First-principles data

DFT-r2SCAN gives CuFeTa₄ (P4/mcc, No. 124) a field gradient Vzz (Ta) of 9.34 ×10²¹ V/m², a field gradient's asymmetry (Ta) of 0.77, a quadrupole coupling size (Ta) of 716 MHz, a highest NQR line (Ta) of 144 MHz, a field gradient Vzz (Fe) of 0.81 ×10²¹ V/m² and a field gradient's asymmetry (Fe) of 0.00.
r²SCAN+rVV10 predicts that RbNaTl2Br8 (I-4) has a band centre from the valence band top (filled shells, Br 4p) of -1.14 eV.
DFT-r2SCAN gives Mo₂Ti₃V₄ (C2/m, No. 12) (remark: metallic, and in good metals electrons carry most of the heat) a bulk over shear modulus of 2.63, a longitudinal sound speed of 5.79 km/s, a transverse sound speed of 2.91 km/s, a mean sound speed of 3.26 km/s, a Debye temperature of 393 K and a minimum lattice thermal conductivity of 1.1 W/(m K).
DFT-r2SCAN gives CoCu₂Sc₃ (Cmmm, No. 65) a mean Bader basin volume (Sc) of 11.3 Å³, a mean Bader basin volume (Co) of 21.6 Å³ and a mean Bader basin volume (Cu) of 21.8 Å³.
r²SCAN+rVV10 gives Rb14Ba2O9 (P-3) an energy above hull of 9 meV/atom, a cohesive energy of 3.06 eV/atom and a density of 4.16 g/cm³.
DFT-r2SCAN gives AlNi₁₂Ti₂V (P-6m2, No. 187) an energy of formation of -0.40 eV per atom.
DFT-r2SCAN predicts that CoMo₂Pt (Pmm2, No. 25) has a plasma frequency of 4.28 eV, a rms Fermi velocity of 4.64 ×10⁵ m/s, a resistivity times mean free path of 13.1 ×10⁻¹⁶ Ω m², a lowest plasma frequency of 3.79 eV, a highest plasma frequency of 4.77 eV and a resistivity times mean free path along best axis of 11.1 ×10⁻¹⁶ Ω m².
DFT-r2SCAN gives Bi₆O₁₂Os (R-3, No. 148) a volume of 15.2 Å³ per atom.
DFT-r2SCAN predicts that Y4Fe4Ga (C2/m) has a mean Bader basin volume (Y) of 17.8 Å³, a mean Bader basin volume (Fe) of 23.0 Å³ and a mean Bader basin volume (Ga) of 23.3 Å³.
DFT-r2SCAN predicts that FePt₄ (R-3m, No. 166) has a sizes of spin moments (with spin-orbit coupling, Fe) of 3.26 μB and a net spin moment (with spin-orbit coupling) of 3.89 μB per formula unit.
DFT-r2SCAN predicts that Ir₂PdY₄ (R-3m, No. 166) has a nearest neighbours (Y–Ir) of 2.92 Å and a nearest neighbours (Y–Pd) of 2.98 Å.
DFT-r2SCAN predicts that CaLi₃N₃Re (R-3, No. 148) has an energy above hull of 0.0 meV/atom, a cohesive energy of 4.39 eV/atom, a density of 5.19 g/cm³ and a formation energy with spin-orbit coupling of -0.794 eV/atom.
DFT-r2SCAN gives AgO₆Pt₂ (P-31m, No. 162) a calculated band gap of 0.00 eV.
DFT-r2SCAN gives Al₆Au₁₂Mn (R-3, No. 148) a plasma frequency of 4.87 eV, a rms Fermi velocity of 7.16 ×10⁵ m/s, a resistivity times mean free path of 15.9 ×10⁻¹⁶ Ω m², a lowest plasma frequency of 4.33 eV, a highest plasma frequency of 5.80 eV and a resistivity times mean free path along best axis of 11.5 ×10⁻¹⁶ Ω m².
DFT-r2SCAN gives Ag₄Au₄In (I4/mmm, No. 139) a mean Bader charge (Ag) of 0.14 e, a mean Bader charge (Au) of -0.34 e and a mean Bader charge (In) of 0.81 e.
DFT-r2SCAN predicts that Mg3CuZn8 (R3m) has a reflectance (450 nm) of 78 %, a reflectance (550 nm) of 78 %, a reflectance (633 nm) of 75 % and a reflectance (650 nm) of 74 %.